DFT results

Formula & Space group & Case & Theory & Lowest optical phonon at the zone centre (negative if imaginary) [cm⁻¹] \\
\hline
Rb2PbO3 & Cmcm & - & SevenNet-0 (machine-learned potential) & -66.98 \\
chalcopyrite copper gallium diselenide & - & 3 GPa & r²SCAN & 62.13 \\